When SrAg2GeP (I4mm) is calculated with MACE-MPA-0 (machine-learned potential), the energy of formation is -0.43 eV per atom. When Fe6ZnSi (P4/mmm) is calculated with rMS-RPBEl, the density of states within about 0.2 eV of the Fermi level is 0.654 states/eV per atom, the spin polarisation near the Fermi level is -34.20 % and the largest spin moment on one atom is 2.511 μB.